| Compound | Symmetry | System | Method | Remark | Result |
|---|---|---|---|---|---|
| elementary step SiF₂I₂* → SiF₂I* + I* on the Si-terminated (011) surface of IrSi (axes b < a < c) | - | - | harmonic transition-state theory on RPBE//rev-vdW-DF2 | the reactant is unbound in this method, so this means little | log10(k_1/s⁻¹), forward step, T = 200 °C 11.1; log10(k_1/s⁻¹), forward step, T = 300 °C 11.5; log10(k_1/s⁻¹), forward step, T = 400 °C 11.7 |
| adsorbed RuI on Al-terminated RuAl(100) | - | - | rev-vdW-DF2 | - | q_Bader(ads) -2.22 e; ΔΦ upon adsorption (1 adsorbate per 1.07 nm²) 1.41 eV; highest harmonic vibrational frequency of the adsorbate 268 cm-1 |
| 2H-MoSe₂ (P63/mmc) with 12.5% of the Mo atoms replaced by Re (2.0×10²¹ cm⁻³) | - | bulk layered host at its undoped r2SCAN+rVV10 lattice constants, regularly spaced neutral dopants, without spin-orbit effects | TASK on r2SCAN+rVV10 geometries | the same calculation in HSE06 missed its lab check | calculated bandgap shift of the undoped host with the same number of added electrons and a uniform compensating background -0.021 eV |
| a-Al₂O₃ (7.2 OH/nm²) | - | reaction O-H* + MoCl5 → O-MoCl4* + HCl at a full inhibitor layer of acetic acid (bound by AcOH + OH* → C2H3O2* + H2O; 5.4 per nm²), in-plane cell area 1.11 nm² | optB88-vdW//r2SCAN+rVV10 | not checked against measurements; a product has no bond to the surface, and might desorb; a surface atom is drawn up, over an unknown barrier; one patch of a glass that a learned potential made; other bonds change too; the reference layer relaxed to a lower form; the slab has a lower form | adsorbed-product state energy with respect to the isolated reactants 0.58 eV; reaction energy to the fully separated products, referenced to the separated reactants 0.90 eV |
| Co(0001) (bare) versus SiOCH, represented by methylated amorphous SiO₂ with 2.8 Si–CH₃ and 1.4 OH per nm² | - | initial uptake of bis(ethylcyclopentadienyl)ruthenium after the inhibitor acetic acid (100 Pa; a full layer wherever it stays), precursor partial pressure 10 Pa | transition-state theory on r2SCAN+rVV10 (no better than guessing on published processes) | this method missed its lab check on sticking probabilities; first steps on ideal surfaces, not a film's selectivity; one patch of a glass that a learned potential made; the slab may have a lower form; this approach missed its lab check on selectivity | orders of magnitude by which uptake on Co(0001) is faster than on SiOCH at 150 °C 6.9 |
| aluminium nitride | P6₃mc | nitrogen recoil atom, WZ, 4 bonds to Al, 192-atom cell, 0 K, knock-on ≈3° off an antibonding direction (away from the bond partner), 68° from head-on with a bonded atom, 106° from c, impact parameter b = 1.4 Å to N 4.1 Å ahead | r2SCAN molecular dynamics | not checked against measurements | threshold displacement energy for any permanent damage 21.6 eV; threshold displacement energy for Frenkel pair formation (not necessarily involving the struck atom) 21.6 eV |
| surface Al vacancy on Al/Rh-terminated RhAl(211) (CsCl structure) | - | unreconstructed surface | r2SCAN | not checked against measurements; this ideal face wouldn't be stable in equilibrium | Vineyard prefactor for hopping across [011̄] 90 THz; size of the imaginary frequency along the reaction coordinate at the transition state, jump across [011̄] 3.6 THz |
| surface reaction Mo(CH₂CHCH₂)* + O* ⟶ Mo(CH₂CHCH)* + OH* on the Mo(110) slab | - | - | rev-vdW-DF2 | - | r(C···H) of the scissile bond in the transition structure 1.51 Å; hydrogen-oxygen distance in the activated complex (bond being formed) 1.24 Å; magnitude of the TS imaginary frequency with the slab atoms held fixed 1456 cm-1; transition-state net Bader charge of the adsorbate -1.87 e; zero-point energy contribution to the forward activation barrier -0.11 eV |
| clean C54-TiSi₂(001) slab | - | surface Si atom (bonded to 2 Si and 4 Ti, and to C of the adsorbate; level with the adsorbate-free surface's top heavy atom) beside intact adsorbed CF3COOH, at a coverage of 0.64/nm² | r2SCAN ΔSCF on r2SCAN+rVV10 geometries | its lab check passed, but had no case like this; the thin slab distorts; the surface is metastable, as it has a lower form | Si 2p3/2 BE (vs. E_F, one-point calibration to experiment) 99.38 eV; ΔBE(Si 2p3/2) vs. the substrate peak 0.40 eV; initial-state part of BE(Si 2p3/2) − BE(substrate Si 2p3/2) 0.35 eV; ΔBE_final(Si 2p3/2) vs. substrate peak 0.05 eV |
| Al(CH3CH(CH2)CH3)3Cl adsorbed on Al/Co-terminated CoAl(110) | - | - | rev-vdW-DF2 | - | smallest bond length between H of the adsorbate and Co of the surface 1.83 Å; smallest bond length between Cl of the adsorbate and Co of the surface 2.33 Å; maximum Al–C bond distance in the adsorbate 2.07 Å; longest intra-adsorbate C-C bond length 1.55 Å; maximum C–H bond distance in the adsorbate 1.16 Å; aluminum–chlorine bond length in the adsorbate 2.38 Å |
| elemental silicon | - | Zn–vacancy pair, charge -1, spin 1/2, about Cs symmetry, nucleus: Si with 3 Si at 2.36 to 2.40 Å and 1 Zn at 2.72 Å, 4.13 Å from the atom with the most spin, mean of 2 alike | HSE06 | - | local spin population from Voronoi analysis 0.045 electrons; site-projected net spin of s character (PAW sphere) 0.006 electrons; p-projected spin magnetization within the atom's PAW sphere 0.015 electrons |
| LuCuSb2 | P4/nmm | r2SCAN structure | r2SCAN + Boltzmann transport with a constant mean free path | not checked against measurements | [ρ(B) − ρ(0)]/ρ(0) (orbital, B ⊥ J, mean of three axes, Bλ = 100 T nm) 2.8 %; [ρ(B) − ρ(0)]/ρ(0) (orbital, B ⊥ J, mean of three axes, Bλ = 1000 T nm) 61 %; three-axis-averaged longitudinal orbital magnetoresistance at Bλ = 100 T·nm 1.9 %; three-axis-averaged longitudinal orbital magnetoresistance at Bλ = 1000 T·nm 30 % |
| capture of a free electron by vapor-phase V(NH₂)₃ with dissociation to V(NH₂)₂⁻ + NH₂ | - | - | ωB97M-V//ωB97X-D3(BJ) | not checked against measurements; a ground state's spin is unsure | E_th (thermochemical, 0 K) 3.17 eV |
| Si(OEt)4 adsorbed on bare rutile SnO2(110) | - | undissociated, 0.78 molecules/nm² | RPBE-D3//r2SCAN+rVV10 | not checked against measurements; depends on the slab's thickness; at best metastable, as a reacted form is lower in r2SCAN+rVV10 | adsorption energy, defined as E(adsorbate/surface) − E(surface) − E(free adsorbate) -2.00 eV |
| reaction TiF₂(NH₂)(g) + e⁻ → TiF(NH₂)(g) + F⁻(g) | - | - | r2SCAN-D4//ωB97X-D3(BJ) | not checked against measurements | E_th (thermochemical, 0 K) 3.31 eV |
| the gas-phase dissociative electron attachment e⁻ + PH2(SiMe3) → PH(SiMe3) + H⁻ | - | - | B2GP-PLYP-D3(BJ)//ωB97X-D3(BJ) | not checked against measurements | E_th (thermochemical, 0 K) 2.87 eV |
| ZrO₂ with the monoclinic P21/c structure, La acceptors on 6.25% of the cation sublattice, O-site vacancies (1.56%) providing charge compensation | - | epitaxially strained to the (001) plane of the polar phase at -1% biaxial strain, in its own lowest-energy orientation, single Zr₃₀La₂O₆₃ SQS | PBEsol | not checked against measurements | mean static k value at fixed strain 20.8; static permittivity normal to the film at fixed strain, with its long axis along the film's normal and its twofold axis in the film's plane 17.7; direction-averaged optical permittivity 5.31; minimum principal static dielectric constant (clamped, constant strain) 17.5; intermediate principal low-frequency dielectric constant at constant strain, ionic plus electronic 22.1; maximum principal value of the clamped static dielectric tensor (constant strain) 23.0 |
| a-HfO₂ (6.7 OH/nm²) | - | reaction [C6H13S]* + HfCp(NMe2)3 → NMe2* + [C6H13S]Hf(C5H5)(NMe2)2 (HfCp(NMe2)3 = (cyclopentadienyl)tris(dimethylamido)hafnium) at a full inhibitor layer of hexanethiol (bound by HexSH + OH* → C6H13S* + H2O; 4.2 per nm²), supercell area 1.19 nm², p_gas = 10 Pa | transition-state theory on ωB97M-V//r2SCAN+rVV10 | not checked against measurements; a higher saddle may lie on the way; from a constrained structure, not a true saddle; in the adsorbed product the ligand only bridges to the surface; one patch of a glass that a learned potential made; other bonds change too; the separated products may be too high; with estimated vibrations | log10 of the net turnover frequency in s⁻¹ at 150 °C, neglecting competing reactions -29.8; log10 of the net turnover frequency in s⁻¹ at 250 °C, neglecting competing reactions -25.4; log10 of the net turnover frequency in s⁻¹ at 350 °C, neglecting competing reactions -22.5 |
| Pca2_1 Hf₀.₅Zr₀.₅O₂ (001) slab in vacuum (6 cation layers) | - | polar axis c, Hf and Zr in alternate planes, with 1 × (O added as a peroxide) on each face per 26 Å² cell, faces named by its polarization as cut | one-shot HSE06 on r2SCAN+rVV10 orbitals and geometries | not checked against measurements; the film left that phase as it relaxed, and what it became depends on the search | surface excess energy per unit area relative to the parent crystal and gaseous O₂ at 0 K, averaged over both sides 1.500 J m-2; E_form from bulk monoclinic P21/c and free molecular O₂ at 0 K 479.4 meV per cation |
| a-InZnO (In:Zn = 1:1) | - | 90 O atoms, defect-free, melt-quenched sample 3 | r2SCAN | not checked against measurements; a learned potential made the glass | average initial-state chemical shift in O 1s binding energy for the 6 atoms coordinated to 2 In and 1 Zn, with respect to the mean over all oxygen atoms -0.23 eV; average initial-state chemical shift in O 1s binding energy for the 23 atoms coordinated to 2 In and 2 Zn, with respect to the mean over all oxygen atoms 0.03 eV; average initial-state chemical shift in O 1s binding energy for the 27 atoms coordinated to 3 In and 1 Zn, with respect to the mean over all oxygen atoms 0.04 eV; O 1s XPS binding energy shift from the all-O average (initial-state approximation, mean of the 8 sites coordinated to 4 In) 0.23 eV; average initial-state chemical shift in O 1s binding energy for the 18 atoms coordinated to 1 In and 3 Zn, with respect to the mean over all oxygen atoms -0.09 eV; O 1s XPS binding energy shift from the all-O average (initial-state approximation, mean of the 3 sites coordinated to 4 Zn) -0.04 eV |
| trisilicon tetranitride | - | nitrogen recoil atom, prototype: β-Si₃N₄, PKA site: on 3-fold axis, CN = 3 (Si), cell: 182 atoms, T = 0 K, PKA direction: [-0.01 0.26 -0.26 -1], angle to PKA→bonded neighbor vector: 64°, impact parameter b = 1.5 Å for N 2.4 Å ahead, E_PKA = 17.2 eV, one trajectory | r2SCAN | not checked against measurements | max. PE over trajectory frames (perfect lattice taken as zero) 14.27 eV |
| ruthenium substituted for tungsten at the (112)[11̄0] symmetrical tilt grain boundary in C11b-structured WSi₂ | - | replacing W at the most open boundary site, coverage of one solute atom per 0.82 nm² | r2SCAN | not checked against measurements | energy change on moving the solute from a substitutional site in bulk WSi₂ to the segregation site 0.04 eV |
| wurtzite InN | P63mc | interstitial P, with chemical potentials relative to the elements of -1.29 eV for P | r2SCAN with HSE06 band edges + a hydrogenic model with r2SCAN's band mass | an unsure finite-size correction; a lower state may be missing; not checked against measurements | formation energy at the VBM for charge state +4 -0.10 eV; formation energy at the VBM for charge state +3 0.49 eV; formation energy at the VBM for charge state +2 1.12 eV; formation energy at the VBM for charge state +1 1.77 eV; formation energy at the VBM for charge state 0 2.45 eV |
| amorphous InGaZnO4 (cooled at 270 K/ps) | - | O atom (bonded to 3 In; 3.15 Å from the defect) at an O vacancy (charge +2; the missing O was bonded to 1 In, 1 Ga and 1 Zn; nearest metals In at 1.9 Å, Zn at 2.0 Å, Ga at 2.5 Å, Ga at 3.1 Å and Ga at 3.3 Å) | LAK on r2SCAN geometries | such values missed their lab check; a learned potential made the glass | NQCC C_Q for ¹⁷O 3.42 MHz |